According to LDA, the (110) surface of MgZnO2 (P4/mmm) (12.6 Å film) has a surface energy of 1.0 J m-2. According to GGA-PBE, ordered Ta0.5Nb0.5C (010) (#12) (thickness t = 7.9 Å) (remark: doubtful: it includes the strain energy of another functional's geometry) has a surface energy of 3.3 J m-2. At the WC level, the (110) surface of Heusler MnNi2Sb (Fm-3m) (6.3 Å film) (remark: doubtful: it includes the strain energy of another functional's geometry) shows a surface energy of 1.2 J m-2. According to vdW-DF-cx, the (10-10) surface of wurtzite InAs (P63mc) (14.9 Å film) (remark: doubtful: it includes the strain energy of another functional's geometry) has a surface energy of 0.5 J m-2. Experiment gives InAs (F-43m) a surface energy of 0.43 J/m² (single crystal, (110) face, indentation).